First-principles data

- Mg10N (R-3m): r²SCAN heat of formation -0.18 eV atom⁻¹
- LuOBr (P4/nmm), temperature: 300: Boltzmann equation in PET-MAD, on a structure that the potential relaxed and DFT didn't proportion of lattice thermal conductivity due to interband phonon tunnelling at 300 K (Boltzmann transport, machine-learned interatomic potential) 2.00 %, relative weight of the four-phonon channel in the scattering of phonons that carry heat, from MLIP-based Boltzmann transport at 300 K 11.0 %, phonon mean free path at 50% cumulative lattice thermal conductivity at 300 K (BTE, machine-learning potential) 13.2 nm, BTE-calculated a-axis lattice thermal conductivity κL at T = 300 K using a machine learning potential (MLP) 8.67 W m-1 K-1, MLIP-based phonon thermal conductivity in the b direction at 300 K from Boltzmann transport theory 8.67 W m-1 K-1, lattice thermal conductivity κL in the c direction at 300 K from the phonon BTE with a machine learning interatomic potential 0.51 W m-1 K-1
- ZnGa2GeN4 (I-4), temperature: 300: Boltzmann equation in r2SCAN isotropic average of the lattice thermal conductivity tensor at 300 K (Boltzmann transport, r2SCAN meta-GGA) 87.19 W m-1 K-1, r2SCAN phonon thermal conductivity κph in the direction of poorest heat conduction at 300 K 86.0 W m-1 K-1, κL,max/κL,min at 300 K (r2SCAN, BTE) 1.03, r2SCAN BTE mode-averaged phonon linewidth normalized by frequency at 300 K 0.32 %, ratio of coherence conductivity κc to total lattice thermal conductivity κL at 300 K (BTE with the r2SCAN functional) 0.14 %
- SrGeO3 (Pm-3m), temperature: 300: Boltzmann equation in PET-MAD, on a structure that the potential relaxed and DFT didn't proportion of lattice thermal conductivity due to interband phonon tunnelling at 300 K (Boltzmann transport, machine-learned interatomic potential) 4.83 %, relative weight of the four-phonon channel in the scattering of phonons that carry heat, from MLIP-based Boltzmann transport at 300 K 10.0 %, phonon mean free path at 50% cumulative lattice thermal conductivity at 300 K (BTE, machine-learning potential) 13.5 nm, BTE-calculated a-axis lattice thermal conductivity κL at T = 300 K using a machine learning potential (MLP) 11.30 W m-1 K-1, MLIP-based phonon thermal conductivity in the b direction at 300 K from Boltzmann transport theory 11.30 W m-1 K-1, lattice thermal conductivity κL in the c direction at 300 K from the phonon BTE with a machine learning interatomic potential 11.30 W m-1 K-1